Relaxed structures from a DFT study of a free-standing 1.25 nm diameter [0001] nanowire of Re (P63/mmc); 37 atoms per repeat

They can include metastable forms, forms that only their symmetry keeps from distorting, and reference structures, such as a clean host or a free molecule. Many lattices were held, and may come from another functional.

A wire (37 Re atoms), relaxed in PBEsol:
37
Lattice="4.462 0 0 0 22.5 0 0 -11.25 19.4856" pbc="T F F"
Re 3.346 4.203 4.407
Re 3.346 7.047 4.407
Re 1.115 3.053 5.021
Re 1.115 8.197 5.021
Re 1.115 5.625 5.058
Re 3.346 2.88 6.596
Re 3.346 5.625 6.601
Re 3.346 8.37 6.596
Re 1.115 1.625 7.433
Re 1.115 4.229 7.369
Re 1.115 7.021 7.369
Re 1.115 9.625 7.433
Re 3.346 1.527 8.939
Re 3.346 9.723 8.939
Re 3.346 4.254 8.951
Re 3.346 6.996 8.951
Re 1.115 2.871 9.72
Re 1.115 5.625 9.743
Re 1.115 8.379 9.72
Re 1.115 0.25 9.877
Re 1.115 11 9.876
Re 3.346 0.293 11.179
Re 3.346 10.957 11.179
Re 3.346 2.904 11.314
Re 3.346 5.625 11.326
Re 3.346 8.346 11.314
Re 1.116 1.568 12.085
Re 1.115 4.268 12.139
Re 1.115 6.982 12.139
Re 1.115 9.682 12.085
Re 3.346 1.715 13.642
Re 3.346 9.535 13.642
Re 3.346 4.272 13.693
Re 3.346 6.978 13.693
Re 1.115 2.822 14.331
Re 1.115 8.428 14.331
Re 1.115 5.625 14.361

A wire (37 Re atoms), relaxed in r2SCAN:
37
Lattice="4.462 0 0 0 22.5 0 0 -11.25 19.4856" pbc="T F F"
Re 3.346 4.185 4.387
Re 3.346 7.065 4.387
Re 1.115 3.048 4.984
Re 1.115 8.202 4.984
Re 1.115 5.625 5.052
Re 3.346 2.875 6.586
Re 3.346 5.625 6.577
Re 3.346 8.375 6.586
Re 1.115 1.609 7.424
Re 1.115 4.217 7.358
Re 1.115 7.033 7.358
Re 1.115 9.641 7.424
Re 3.346 1.517 8.94
Re 3.346 4.246 8.947
Re 3.346 7.004 8.947
Re 3.346 9.733 8.94
Re 1.115 2.855 9.716
Re 1.115 5.625 9.743
Re 1.115 8.395 9.716
Re 1.115 0.215 9.89
Re 1.115 11.035 9.89
Re 3.346 0.266 11.173
Re 3.346 10.983 11.173
Re 3.346 2.884 11.325
Re 3.346 5.625 11.335
Re 3.346 8.366 11.325
Re 1.115 1.562 12.088
Re 1.115 9.688 12.088
Re 1.115 4.264 12.155
Re 1.115 6.986 12.155
Re 3.346 1.707 13.668
Re 3.346 4.266 13.702
Re 3.346 6.984 13.702
Re 3.346 9.543 13.668
Re 1.115 2.793 14.354
Re 1.115 5.625 14.381
Re 1.115 8.457 14.354
